Simulation summary

[r²SCAN] Nb4SiC3 (P63/mmc), (10-10) surface: energy of adsorption of CO (r²SCAN meta-GGA) = -1.409 eV